First-principles data

Crystal & Case & Functional & Remark & Result \\
\hline
clean InP(001)-(2×4) with surface heterodimers & neutral As atom on P's site, slab model with a 2.77 nm² lateral cell & HSE06-D3(BJ)//r²SCAN+rVV10 & r2SCAN+rVV10 missed its lab check & segregation energy from the seventh atomic layer to the top atomic layer (negative if favourable) -0.24 eV; segregation energy from the seventh atomic layer to the third atomic layer (negative if favourable) -0.10 eV; segregation energy from the seventh atomic layer to the fifth atomic layer (negative if favourable) -0.04 eV \\
clean InP(001)-(2×4) with surface heterodimers & neutral S atom on P's site, slab model with a 2.77 nm² lateral cell & HSE06-D3(BJ)//r²SCAN+rVV10 & r2SCAN+rVV10 missed its lab check & segregation energy from the seventh atomic layer to the top atomic layer (negative if favourable) -0.77 eV; segregation energy from the seventh atomic layer to the third atomic layer (negative if favourable) -0.63 eV \\